crystal & system & theory & remark & substitutional formation energy E$_{form}$ (Zn supplied by solid zinc, Si removed to solid silicon) [eV] \\
\hline
Zn substituting for one Si atom 5.1 Å below the Si-terminated (021) surface of TiSi$_{2}$ in the C49 structure & setting with a < c < b & BEEF-vdW on rescaled rev-vdW-DF2 geometries & the same calculation in rev-vdW-DF2 missed its lab check on pure metals; the real surface would probably be partly covered by its own adatoms & 0.58 \\